Computed values

* Sc<sub>2</sub>Ta<sub>5</sub>VRu<sub>8</sub> (space group No. 139): HSE06 computed band gap 0.0 eV